formula & space group & system & method & remark & result \\
\hline
Co1 Ge1 Nb2 O8 & No. 12 & - & r2SCAN+U, with HSE06's ε∞ & - & total (electronic + ionic) dielectric constant 45 \\
stannite copper zinc silicon sulfide & - & temperature: 600, bands: hse06, doping: 21 & Boltzmann transport at a constant relaxation time (r2SCAN's bands fitted to HSE06's, with spin-orbit coupling) & - & power factor S²σ at optimal hole doping at 600 K for a relaxation time of 10 fs 49.1 μW/(cm K²); p-type PF_max (best axis, 600 K, τ = 10 fs) 60.8 μW/(cm K²); p-type PF_best/PF_worst at 600 K and the optimal doping for the best axis 2.2 \\
B3 Mo1 W2 & No. 63 & - & r2SCAN+D4 & - & modulus of rigidity 214 GPa; E-modulus 536 GPa \\
C2 Si1 W1 & No. 194 & - & DFT (r2SCAN) & - & average volume per atom 9 Å3/atom \\
Rh1 Y1 Zr1 & No. 62 & (101) surface plane & DFT (PBEsol) & - & surface energy σ 1.4 J m-2 \\
Hf1 N1 O3 Ta1 & No. 38 & (010) surface plane & DFT (r2SCAN) & - & surface energy σ 1.3 J m-2 \\
I3 In2 Tl1 & No. 164 & (10$\bar{1}$3) surface plane & r2SCAN+rVV10 & - & surface energy σ 0.2 J m-2 \\
B6 Nb1 Ti2 & No. 191 & - & r2SCAN, harmonic & - & lowest zone-center optical phonon frequency from r2SCAN (imaginary modes shown as negative) 285 cm⁻¹; r2SCAN wavenumber of the highest optical mode at Γ excluding the non-analytical term 916 cm⁻¹; lowest cell-doubling phonon frequency (r2SCAN, negative if imaginary) 195 cm⁻¹; r2SCAN imaginary soft-mode frequency (most negative value, 0 if none) 0 cm⁻¹; ω$_{max}$ (r2SCAN) 916 cm⁻¹; centre of gravity of the r²SCAN vibrational density of states 531 cm⁻¹ \\
B2 O6 Th1 V1 & No. 148 & temperature: 300, grain: 50 & hybrid DFT (HSE06) & without scattering by spins & lattice thermal conductivity along the most conductive direction at 300 K from the Boltzmann transport equation with HSE06 4.03 W/m-K; κ$_{L}$,avg (300 K, isotopically pure, BTE, HSE06) 4.02 W/m-K; 300 K lattice thermal conductivity (LTC) along a from the Peierls–Boltzmann equation using HSE06 4.03 W/m-K; phononic thermal conductivity κ$_{ph}$ parallel to the crystallographic b axis at 300 K from the BTE at the HSE06 level 4.03 W/m-K; c-axis κ$_{l}$ at T = 300 K obtained by solving the BTE at the HSE06 level 3.85 W/m-K \\
Au1 Bi1 In1 Pt1 & No. 187 & - & r2SCAN, intrinsic part, bands filled at 300 K & - & r2SCAN SHC -114 ħ/e S/cm; unconventional spin Hall conductivity (r²SCAN, spin polarisation along the spin flow) 859 ħ/e S/cm \\
Bi4 O16 Ta1 V3 & No. 5 & - & r2SCAN+U & - & density ρ 7.60 g/cm³; energy relative to competing phases 20 meV atom⁻¹ \\
O5 Sr2 W1 & No. 19 & temperature: 300 & r2SCAN+U & - & lattice thermal conductivity along the c axis at 300 K (BTE, r2SCAN+U) 1.48 W/m-K \\
Ge1 S3 Sc1 & No. 162 & - & r2SCAN+rVV10 & - & compression modulus 34 GPa \\
K8Na6Cu30Au15 & P4/mmm & - & DFT (r2SCAN) & - & calculated bandgap 0.0 eV \\
Al2 S4 Te1 & No. 87 & - & DFT (r2SCAN) & - & calculated E$_{g}$ (direct) 2.31 eV; calculated fundamental gap including spin–orbit effects 1.92 eV \\
Cd3 Mg2 Se5 & No. 119 & - & an independent-particle absorption spectrum (r2SCAN, shifted to G0W0's gap) & - & calculated optical absorption edge minus bandgap 0.03 eV; 589 nm birefringence 0.004; n at 589 nm 2.37 \\